Simulation summary

| Compound | Symmetry | System | Theory | Remark | Result |
|---|---|---|---|---|---|
| HfOI + I⁻ channel of DEA to gaseous HfOI2 | - | - | PBE0-D3(BJ)//ωB97X-D3(BJ) | not checked against measurements | thermochemical threshold energy at 0 K 0.59 eV |
| the aqueous half-reaction [CoF3(H2O)3] + e⁻ ⇌ [CoF3(H2O)3]⁻ | - | - | r2SCAN-D4/SMD//B3LYP-D4 with 12 explicit outer waters | the method's mean absolute error on like measurements is 0.30 V | standard reduction potential vs SHE 1.01 V |
| SiH adsorbate layer on the Si termination of HfSi(210) (axis convention b < c < a) | - | slab cell with a surface area of 1.07 nm² | rev-vdW-DF2 | not checked against measurements | mean formation energy per adsorbate (0.9 per nm², against SiH4(g) and H2(g)) -0.22 eV; mean formation energy per adsorbate (3.7 per nm², against SiH4(g) and H2(g)) -0.47 eV; mean formation energy per adsorbate (7.5 per nm², against SiH4(g) and H2(g)) -0.46 eV; mean formation energy per adsorbate (9.4 per nm², against SiH4(g) and H2(g)) -0.44 eV; mean formation energy per adsorbate (11.2 per nm², against SiH4(g) and H2(g)) -0.40 eV; mean formation energy per adsorbate (13.1 per nm², against SiH4(g) and H2(g)) -0.33 eV |
| amorphous-phase InGaZnO4 | - | O atom (bonded to 1 In, 1 Ga and 2 Zn; 3.31 Å from the defect) at interstitial H (charge +1; as a hydroxyl; nearest metals Ga at 2.3 Å, In at 2.6 Å, Ga at 2.6 Å, Zn at 2.7 Å and Ga at 2.9 Å) | LAK on r2SCAN geometries | such values missed their lab check; a learned potential made the glass | quadrupole coupling C_Q of ¹⁷O -2.22 MHz |
| gas-phase DEA channel SnH2(thf) + e⁻ → SnH(thf)⁻ (weakly bound fragment complex) + H | - | thf: tetrahydrofuran | B2GP-PLYP-D3(BJ)//ωB97X-D3(BJ) | not checked against measurements | thermochemical threshold energy at 0 K 1.89 eV |
| Pb on S's site in free-standing monolayer 2H-MoS2 | - | - | HSE06 hybrid DFT | - | most stable charge with Fermi level in mid gap 0.00 e; highest stable charge 1 e; lowest stable charge -1 e |
| aqueous cleavage of the Si-O bond of Si(OPO(OH)2)(OSiH3)2-OSiH3 (a cluster model of SiO2) by H3PO4 | - | 3 additional explicit water molecules, 1 M etchant, associative mechanism | r2SCAN-D4/SMD//B3LYP-D4 | this method missed its lab check | Gibbs energy of the reactant complex relative to the separated reactants (25 °C) -20.4 kJ/mol; Gibbs energy of the first intermediate relative to the separated reactants (adduct, 25 °C) 10.3 kJ/mol; Gibbs energy of the second intermediate relative to the separated reactants (adduct, 25 °C) 25.4 kJ/mol; Gibbs energy of the third intermediate relative to the separated reactants (adduct, 25 °C) 19.8 kJ/mol; Gibbs energy of the third transition state relative to the separated reactants (Si-O breaks, 25 °C) 29.4 kJ/mol; Gibbs energy of the product complex relative to the separated reactants (25 °C) -7.5 kJ/mol |
| CHCHCCHC adsorbate on Co(0001) | - | - | rev-vdW-DF2 | - | shortest bond from adsorbate C to surface Co 1.85 Å; longest C-C bond length within the adsorbate 1.44 Å; longest C-H bond length within the adsorbate 1.12 Å |
| cubic MoAl12 | Im-3 | - | RPBE//rev-vdW-DF2 | not checked against measurements | harmonic free energy of formation at 200 °C -0.102 eV/atom; harmonic free energy of formation at 300 °C -0.100 eV/atom; harmonic free energy of formation at 400 °C -0.098 eV/atom |
| 2H-WS2 | P63/mmc | Gd on W's site | HSE06 hybrid DFT | not checked against measurements | highest stable charge 0.00 e |
| monoclinic HfO2 | P21/c | F on O's site next to interstitial H, in its lowest form at each charge | DD-r2SCAN | its two charges lie on unlike sites or axes; not checked against measurements | transition level above valence band (0/-2) 6.09 eV; pressure coefficient of the transition level's height above the valence band (0/-2) 21 meV/GPa; pressure coefficient of the transition level's depth below the conduction band (0/-2) -13 meV/GPa |
| cubic LiMgPdSb | F-43m | r2SCAN lattice parameters and atomic positions | LAK + Boltzmann transport with a constant mean free path | the same calculation in r2SCAN missed its lab check; the lattice has imaginary phonons at 295 K in one or more functionals | apparent carrier density from the size of the mean Hall coefficient at 295 K 0.983 ×10²² cm⁻³; Hall mobility at 295 K per nm of mean free path 1.11 cm²/(V s) |
| gaseous ZnMe2(SMe2)⁺ | - | doublet, cation of: (dimethyl sulfide)dimethylzinc | ωB97X-D3(BJ) | - | zero-point energy 4.005 eV |
| amorphous SiO2 with 4.1 OH per nm² | - | etch step (*O)3SiF + HCl(g) + NH3(g) → (*O)2SiClF + *OH + NH3(g) (HCl breaking the Si-O back bond, with NH3 as the proton's relay), at the Si that starts bonded to F at 1.58, O at 1.60, O at 1.61 and O at 1.63 Å, whose 1.63 Å bond breaks, 1.45 nm² cell | r2SCAN+rVV10 | one patch of a glass that a learned potential made; one site of one small amorphous model; the reference surface relaxed to a lower form; the saddle covers only a later part of the step; the surface is metastable, as it has a lower form | change in the cell's outward dipole (at the transition state, from the surface before the step) -0.14 e Å |
| zinc-blende GaAs | F-43m | V_As, charge 0, spin 1/2, about Cs symmetry, nucleus: Ga with 3 As at 2.50 to 2.63 Å and 1 Ga at 2.90 Å, 3.59 Å from the atom with the most spin, mean of 2 alike | PBEsol on HSE06 geometries | this charge is never the stable one | net spin on the atom (in its Voronoi cell) 0.046 electrons |
| wurtzite ZnO alloyed with Sr at 8.33% of the cation sites | - | relaxed lattice parameters and positions (zero stress), one Zn44Sr4O48 SQS, no configurational averaging | DFT (PBEsol) | not checked against measurements | longitudinal sound speed along c at open circuit 6.02 km/s |
| S substitution for Ti at the (131) TB of C54 TiSi2 | - | substitution at the Ti position 1.5 Å out of the GB plane, 1 solute/0.73 nm², a-axis shortest, c-axis longest | r2SCAN meta-GGA | not checked against measurements | segregation energy from a substitutional site in bulk TiSi2 (negative if bound) -0.25 eV |
| beta-Si3N4 | - | Re_Si, overall spin moment 1 μB when the defect charge is -2, 0 μB when it is -3 | r2SCAN meta-GGA | one charge is never the lowest (negative U); such barriers missed their lab check, and real ones can be far lower | classical capture barrier from the configuration-coordinate curves (electron capture at charge -2) 0.32 eV; Marcus capture barrier (electron capture at charge -2) 0.30 eV; Marcus capture barrier (hole capture at charge -3) 1.68 eV |
| amorphous-phase In2O3 | - | O atom (bonded to 3 In at 2.09 to 2.25 Å), sample 1, generated by quenching, no defect introduced | LAK on r2SCAN geometries | such values missed their lab check; a learned potential made the glass | quadrupole coupling C_Q of ¹⁷O 4.64 MHz |
| cubic TiN | Fm-3m | under equibiaxial tensile strain in the (100) plane, relaxed along the normal | DFT (PBEsol) | past the first instability in r2SCAN | mean in-plane true stress (at 6% biaxial strain) 29.5 GPa; mean in-plane true stress (at 8% biaxial strain) 34.5 GPa; mean in-plane true stress (at 10% biaxial strain) 38.2 GPa; mean in-plane true stress (at 12% biaxial strain) 40.6 GPa; mean in-plane true stress (at 14% biaxial strain) 41.6 GPa; mean in-plane true stress (at 16% biaxial strain) 41.8 GPa |
| TiAl | P4/mmm | S trapped at a vacancy of Ti | PBEsol on rescaled r2SCAN geometries | not checked against measurements; run without spin, though r2SCAN would give the crystal moments | log10 of the vacancies per host atom needed to trap half of the S (100 °C) -31.6; log10 of the vacancies per host atom needed to trap half of the S (400 °C) -18.1; log10 of the vacancies per host atom needed to trap half of the S (800 °C) -11.8 |
| layered hexagonal (held flat) AlN with Ge on 18.8% of the cation sites and compensating vacancies on 6.25% of the cation sites | - | stress-free, one quasi-random Al36Ge9N48 cell | r2SCAN+rVV10 | - | effective coordination number of Al 4.4; mean bond length of Al 1.931 Å; effective coordination number of Ge 4.2; mean bond length of Ge 1.896 Å; effective coordination number of N 4.1; mean bond length of N 1.924 Å |
| gas-phase dissociation Y(MeCp) → Y + MeCp | - | - | B2GP-PLYP-D3(BJ)//ωB97X-D3(BJ) | not checked against measurements; a ground state's spin is unsure; an atom's spin-orbit lowering may be too small | bond dissociation energy at 0 K 4.15 eV |
| gas-phase reaction NCCHO → HCN + CO | - | - | PBE0-D3(BJ) | the same calculation in ωB97M-V missed its lab check on main-group barriers | activation enthalpy at 298 K (one step) 275.1 kJ/mol; activation entropy at 298 K and 1 bar (one step) 22 J/(mol K) |